r2SCAN+rVV10 predicts that C16H11NOS2 (P-1) has an effective mass of electrons of 13.00 m₀.

r2SCAN+rVV10 gives monoclinic C₇H₁₂O₁₀SZn (Cc) an effective mass of electrons of 12.00 m₀.

r2SCAN+rVV10 predicts that cubic Rb₃VSe₄ (I-43m) has an effective mass of electrons of 1.30 m₀.

r2SCAN gives hexagonal LiCdF₃ (P6₃22) an effective mass of electrons of 0.56 m₀.

r2SCAN+rVV10 gives CsPbBr2Cl (Cmcm) an effective mass of electrons of 0.72 m₀.

r2SCAN+U predicts that monoclinic Ca₂SnVO₆ (P2₁/c) has an effective mass of electrons of 6.30 m₀.

r2SCAN+U predicts that monoclinic Na₂ZnMnO₄ (P2/m) has an effective mass of electrons of 1.90 m₀.

r2SCAN predicts that monoclinic Ba₂Cu₂P₂Te₂O₁₃ (C2/c) has an effective mass of electrons of 2.90 m₀.

r2SCAN+U+rVV10 predicts that orthorhombic TlMnCl₃ (thallium manganese chloride) (Pnma) has an effective mass of electrons of 0.59 m₀.

r2SCAN predicts that monoclinic K₃Pa₂UN₆ (C2/m) has an effective mass of electrons of 9.10 m₀.

r2SCAN+rVV10 predicts that triclinic C₁₂H₂₈N₆NiO₆ (P-1) has an effective mass of electrons of 8.40 m₀.

r2SCAN gives monoclinic Ca₂TeO₅ (C2/c) an effective mass of electrons of 0.58 m₀.

r2SCAN gives sperrylite (platinum diarsenide) an effective mass of electrons of 0.13 m₀.

r2SCAN gives PbFCl-type praseodymium oxychloride an effective mass of electrons of 0.52 m₀.

r2SCAN predicts that orthorhombic SrY₂GeN₄ (Cmcm) has an effective mass of electrons of 0.43 m₀.

r2SCAN+rVV10 predicts that C14H14CdN4S2 (P21/c) has an effective mass of electrons of 6.20 m₀.